Calculated properties

Calculations on Aurivillius-phase SBT in Cmc2_1, orthorhombic with DFT-r2SCAN yield an enthalpy of formation of -2.6 eV per atom. When WTe2 (Pmn21) is measured, the formation enthalpy is -38 kJ/mol (single crystal, 298.15 K, fluorine combustion calorimetry). With r²SCAN+rVV10, we obtain for monoclinic 1T'-tungsten telluride an enthalpy of formation of -0.1 eV per atom.